| compound | space group | case | method | remark | result |
|---|---|---|---|---|---|
| Cd1 Mg1 Se4 Zn2 | Cm | As-for-Se substitution (next to 1 Cd, 1 Mg and 2 Zn), 1 out of 16 | HSE06 | doubtful: it includes the strain energy of another functional's geometry | energy of substitution 2.84 eV |
| Rh2 Ru1 Ta1 | P4/mmm | Ir-for-Ru substitution, 1 out of 8 | HSE06 | doubtful: it includes the strain energy of another functional's geometry | energy of substitution -0.81 eV |
| InGa4AsSb4 | R3m | - | GGA-PBEsol | - | Debye temperature derived from elastic moduli 244.0 K |
| Au6AgIn2 | - | (100) film, about 9 Å thick, with Cu for the outermost In | HSEsol | - | work function Φ 4.79 eV |
| Al5 Ga1 P3 Sb3 | Pmm2 | - | LAK | - | me* 0.37 m_0 |
| Ge5 Sb3 | Pm-3m | - | r2SCAN+SOC | doubtful | mean density of states in a window of roughly ±0.4 eV centred on EF 0.465 states/eV per atom |
| Ir3 Mg2 Zn6 (001) | C2/m | 9.5-Å-thick slab | r²SCAN | - | work function Φ 3.96 eV |
| Se10 Sn3 Zr2 | C2/m | neutral Zr self-interstitial, simulation box of 30 atoms | r2SCAN+D3(BJ) | - | largest displacement of a host atom 0.401 Å |
| ordered Cd0.5Hg0.5S (100) | Pna21 | 10.8-Å-thick slab | GGA-PBEsol | - | computed bandgap energy 0.93 eV |
| Ga2 Hg1 Po4 (101) | I-42m | 11.0-Å-thick slab | HSE06 | - | valence band maximum below the vacuum level 5.14 eV |
| Ni1 Se6 Ta2 | C2/m | free-standing 2D crystal, 1-layer | r2SCAN+rVV10 | - | work function Φ 5.27 eV |
| Fe2 Mg1 Sc3 | P4/mmm | - | GGA-PBEsol | - | softest optical mode frequency at q = 0 (negative if unstable) 88.93 cm-1 |
| chalcopyrite CdSnP2 | I-42d | Ti substituting for Sn, 1 in 8 | MS1 | doubtful: it includes the strain energy of another functional's geometry | energy of substitution -0.81 eV |
| Ag1 Al3 Ga2 (010) | C2/m | 8.7-Å-thick slab | r²SCAN | - | work function Φ 4.02 eV |
| Sc5SnTe5 | C2/m | (100) surface, 12.2 Å film | BEEF-vdW | doubtful: it includes the strain energy of another functional's geometry | specific surface energy 0.93 J/m2 |
| C5 Ta3 V2 | C2/m | Ge-for-C substitution (next to 3 Ta and 3 V), 1 out of 15 | GGA-PBEsol | - | mean density of states in a window of roughly ±0.4 eV centred on EF 0.380 states/eV per atom |